{"formula": "SiCl₂ on Si-terminated RhSi(011) in the MnP structure, indexed with b < a < c", "xc": "detailed balance with unit sticking on r2SCAN+rVV10//rev-vdW-DF2", "remark": "the same calculation in rev-vdW-DF2 missed its lab check on binding energies", "log10(k_des/s⁻¹) at 200 °C": -15.2, "log10(k_des/s⁻¹) at 300 °C": -9.6, "log10(k_des/s⁻¹) at 400 °C": -5.7}
{"formula": "OH-terminated anatase TiO₂(001) with 4.7 terminal OH groups per nm²", "case": "reaction O-H* + MoO2Cl2 → O-MoO2Cl* + HCl (first ligand exchange), surface supercell of 1.28 nm²", "xc": "HSE06-D3(BJ)//r2SCAN+rVV10", "remark": "r2SCAN+rVV10 missed its lab check on barriers", "transition-state energy relative to the separated reactants [eV]": -0.53, "energy barrier of the reverse surface reaction, from adsorbed products [eV]": 0.33}
{"formula": "amorphous In-Ga-Zn oxide (In:Ga:Zn = 10:1:1)", "case": "In atom (bonded to 5 O and 1 H; to 6 O without the defect; 2.12 Å from the defect) at an O vacancy holding one H (charge -1; as H on metal; the missing O was bonded to 4 In; nearest metals In at 1.7 Å, In at 1.9 Å, In at 2.2 Å, In at 3.1 Å and In at 3.7 Å)", "xc": "r2SCAN meta-GGA", "remark": "such values missed their lab check, which had only other elements; a learned potential made the glass; it may ionize in a larger cell; metals trap two of the electrons, and in HSE06 such forms are almost never as stable as charge +1", "C_Q(¹¹⁵In) [MHz]": -153, "η_Q": 0.60}
{"formula": "amorphous InGaZnO4 of low density (5.24 g/cm³)", "case": "Ga atom (neighbours O at 1.79, 1.82 and 1.82 Å; nearest metal Ga at 3.27 Å; 1.83 Å from the defect) at an O vacancy (charge +1; the missing O was bonded to 2 Ga and 1 Zn; nearest metals Ga at 1.7 Å, Ga at 1.8 Å, Zn at 3.3 Å, Ga at 3.9 Å and In at 3.9 Å)", "xc": "HSE06 on r2SCAN geometries", "remark": "not checked against measurements; a learned potential made the glass; this method's Ga and In couplings were 30 to 70% too small in two measured radicals; the isotropic part lacks core polarization; this form is never the stable one in HSE06", "⁶⁹Ga isotropic hyperfine coupling constant [MHz]": 310, "⁶⁹Ga hyperfine tensor principal component with the smallest absolute value [MHz]": 282, "principal value of A(⁶⁹Ga) with the second-largest magnitude [MHz]": 283, "gallium-69 principal hyperfine parameter A of largest magnitude [MHz]": 365}
{"formula": "gaseous c-C5HF7", "case": "name: 1,3,3,4,4,5,5-heptafluorocyclopentene", "xc": "ωB97M-V//ωB97X-D3(BJ)", "energy change of the cation on relaxation from the neutral geometry [eV]": -0.44}
{"formula": "RuO₃(OH)* + H* -> RuO₃* + H₂O* on Ru (101̄5)", "xc": "RPBE//rev-vdW-DF2", "remark": "this method puts whole depositions too far uphill", "energy of reaction with all species adsorbed separately [eV]": -0.08}
{"formula": "(Y,Ta)-codoped HfO₂ in the non-polar Pbcn phase, with Y on 6.25% and Ta on 6.25% of cation sites", "case": "unstressed, disorder represented by a single Hf₂₈Y₂Ta₂O₆₄ quasirandom cell", "xc": "HSE06 on r2SCAN+rVV10 geometries", "remark": "not checked against measurements", "computed bandgap energy (counting any defect levels) [eV]": 5.91}
{"formula": "fcc Al(111) with 16.3 nm⁻² of O, randomly deposited and then annealed", "case": "2-sample average, 111 Å² lateral cell", "xc": "r2SCAN + Boltzmann transport", "remark": "this method missed its lab check", "drift-momentum loss fraction 1 − p on electron scattering (specular = 0)": 0.825, "(ρ − ρ_bulk)·d per surface of a thick film [μΩ cm nm]": 7.81}
{"formula": "interstitial H in amorphous In-Ga-Zn oxide (In:Ga:Zn = 5:1:3)", "case": "168-atom sample no. 3", "xc": "HISS + transition-state theory with r2SCAN prefactors", "remark": "a learned potential made the glass; the activation energy is too high, to judge by measurements", "common logarithm of the defect's diffusion coefficient in cm² s⁻¹, charge state +1, 100 °C": -20.2, "common logarithm of the defect's diffusion coefficient in cm² s⁻¹, charge state +1, 200 °C": -16.3, "common logarithm of the defect's diffusion coefficient in cm² s⁻¹, charge state +1, 300 °C": -13.8, "common logarithm of the defect's diffusion coefficient in cm² s⁻¹, charge state +1, 400 °C": -12.1}
{"formula": "IrAl", "sg": "Pm-3m", "case": "Ir on Al's site", "xc": "PBEsol + defect scattering theory", "remark": "not checked against measurements; may not be converged with the cell's size; spin-orbit coupling would change it", "Δρ_0/c in the dilute limit [μΩ cm per at.%]": 32.9}
{"formula": "gaseous GeBr2I2", "case": "name: dibromodiiodogermane", "xc": "binary-encounter-Bethe (BEB) theory on Hartree-Fock orbitals with an ωB97M-V threshold", "remark": "not checked against measurements", "electron-impact total ionization cross section (TICS) at 10 eV [Å²]": 0.0466, "electron-impact total ionization cross section (TICS) at 12 eV [Å²]": 1.14, "electron-impact total ionization cross section (TICS) at 15 eV [Å²]": 4.74, "electron-impact total ionization cross section (TICS) at 20 eV [Å²]": 10.2, "electron-impact total ionization cross section (TICS) at 30 eV [Å²]": 16.4, "electron-impact total ionization cross section (TICS) at 50 eV [Å²]": 20.2}
{"formula": "bixbyite indium oxide", "case": "scandium substituting for indium, charge 0, on the In site with 6 O at 2.13 to 2.23 Å, atom: O with 3 In at 2.13 to 2.20 Å and 1 Sc at 2.20 Å, 2.2 Å from the defect", "xc": "r2SCAN ΔSCF", "remark": "such values missed their lab check", "ΔBE(O 1s) vs. defect-free bulk [eV]": -0.11, "initial-state O 1s binding-energy shift with respect to the pristine crystal [eV]": -0.20, "final-state relaxation contribution to the O 1s BE shift from the perfect-lattice value [eV]": 0.09}
{"formula": "H-decorated N dangling bond at an Si–N–Si site close to the Si₂N₂O-on-Si(001) interface", "case": "at a depth of 4.7 Å in amorphous Si₂N₂O from interface 2", "xc": "HSE06 hybrid DFT", "remark": "one site in one model", "total spin magnetic moment (q = 0) [Bohr magnetons]": 0.00}
{"formula": "amorphous SiBCN with 8% H (modelled as Si28B24N54C8H10)", "case": "reaction B-N + HF → B-F + H-N of one molecule with one B-N bond, mean over 3 typical bonds", "xc": "r2SCAN on r2SCAN+rVV10 geometries", "remark": "the same calculation in r2SCAN+rVV10 missed its lab check on reaction energies; the glass is a bond-switching model; this glass's gap and easiest reactions may be those of defects; many such bonds gave no path; at some sites the attacked bond doesn't fully break", "energy of reaction from the separated gas molecule and glass, negative when energetically favored [eV]": -0.53}
{"formula": "triclinic ordered Hf₀.₅Zr₀.₅O₂", "sg": "P1̄", "case": "silicon interstitial, chemically ordered alloy", "xc": "r2SCAN with HSE06 band edges", "remark": "a lower state may be missing; an unsure finite-size correction", "zero-phonon line for hole capture in charge state +2 [eV]": 3.02, "structural relaxation energy after a defect of charge +2 captures a hole [eV]": 1.65, "PL FWHM (300 K, hole capture, initial charge +2) [eV]": 0.81}
{"formula": "isolated system of one neutral platinum atom and one neutral mercury atom", "case": "pair potential normalized to the Coulomb repulsion of the bare nuclei, lowest electronic state obtained", "xc": "scalar-relativistic r2SCAN", "remark": "not checked against measurements", "Coulomb screening function at an internuclear distance of 1 Å": 0.00403, "Coulomb screening function at an internuclear distance of 1.1 Å": 0.00284}
{"formula": "a-InGaZnO (In:Ga:Zn = 1:4:1)", "case": "Ga atom (bonded to 5 O at 1.91 to 2.12 Å), defect-free, melt-quenched sample 2", "xc": "r2SCAN meta-GGA", "remark": "such values missed their lab check; a learned potential made the glass", "NQCC C_Q for Ga-71 [MHz]": 8.1, "η_Q": 0.37}
{"formula": "a 3-atom Au cluster on bare TiN(100)", "case": "lowest form found, unreacted with the surface", "xc": "r2SCAN+rVV10", "remark": "this method missed its lab check; the program warned about an electronic state", "−E_form per atom of the adsorbed cluster, relative to isolated adatoms (positive = stable) [eV]": 0.12, "single-atom removal energy, referenced to an isolated adatom on the surface [eV]": 0.29}
{"formula": "amorphous Si₂N₂O slab bearing NH₂ (1.7 nm⁻²), OH (3.4 nm⁻²) and NH (3.4 nm⁻²)", "case": "full inhibitor layer of (dimethylamino)trimethylsilane (bound by SiMe3(NMe2) + H* → SiC3H9* + C2H7N), lateral cell area 1.18 nm², 2.5 molecules per square nanometre", "xc": "HSE06-D3(BJ)//r2SCAN+rVV10", "remark": "r2SCAN+rVV10 missed its lab check on layers' densities and losses; one patch of a glass that a learned potential made; the slab has a lower form", "mean reaction energy, ΔE_rxn, per molecule [eV]": -0.85, "reaction energy for re-adsorption of the most weakly bound molecule [eV]": -0.64}
{"formula": "rutile TiO₂ supercell (8 formula units) with 5 Hf substituting for Ti", "case": "one fully relaxed SQS cell, Imm2, axes of the ideal rutile cell, a ≤ b", "xc": "PBEsol on r2SCAN+rVV10 geometries", "remark": "this method missed its lab check", "high-frequency dielectric constant along a": 5.33, "optical dielectric constant along the b axis": 5.33, "c-axis electronic dielectric constant": 6.18}
{"formula": "amorphous SiO₂ with 4.1 OH/nm²", "case": "reaction Mo(CO)6 → Mo(CO)5* + CO at a full inhibitor layer of butylphosphonic acid (bound by BuPO3H2 + OH* → PC4H10O3* + H2O; 3.4 per nm²), less one molecule per cell,, 1.45 nm² supercell, gas pressure 10 Pa", "xc": "transition-state theory on r2SCAN+rVV10", "remark": "not checked against measurements; from a constrained structure, not a true saddle; one patch of a glass that a learned potential made; the slab has a lower form; with estimated vibrations", "log10 of the prefactor of the reaction from the adsorbed state in s⁻¹ at 250 °C": 12.1, "log k (base 10, k in s⁻¹) for the surface reaction from the adsorbed state at 250 °C": -9.7}
{"formula": "H abstraction from adsorbed BHOC(CF₃)(CHC(CF₃)(O)), giving BOC(CF₃)(CHC(CF₃)(O))* + H*, on Ir(211)", "xc": "rev-vdW-DF2", "remark": "not checked against measurements", "energy of reaction with all species adsorbed separately [eV]": -1.13}
{"formula": "amorphous In-Ga-Zn oxide (In:Ga:Zn = 1:1:2)", "case": "O atom (bonded to 2 In and 1 Ga; 3.22 Å from the defect) at an O vacancy holding one H (charge -1; as H on metal; the missing O was bonded to 1 In, 1 Ga and 2 Zn; nearest metals Zn at 1.9 Å, Zn at 1.9 Å, In at 2.5 Å, Ga at 2.9 Å and In at 3.4 Å)", "xc": "r2SCAN meta-GGA", "remark": "such values missed their lab check; a learned potential made the glass; it may ionize in a larger cell; metals trap two of the electrons, and in HSE06 such forms are almost never as stable as charge +1; includes a lasting rearrangement of the glass", "¹⁷O QCC (C_Q) [MHz]": 4.91, "η_Q": 0.43}
{"formula": "aqueous conversion of [Zr(C3H6NO2)(OH)3(H2O)] (distorted octahedral, singlet, ligand bound by 1 amine N and 1 carboxyl O) to [Zr(C3H6NO2)(OH)3(H2O)2] (pentagonal bipyramidal, singlet, ligand bound by 1 amine N and 1 carboxyl O)", "case": "balanced by liquid water; ligand, in any protonation state: L-alaninate", "xc": "r2SCAN-D4/SMD//B3LYP-D4 with no outer waters", "remark": "not checked against measurements", "standard ΔG at 25 °C [kJ mol⁻¹]": 22.2}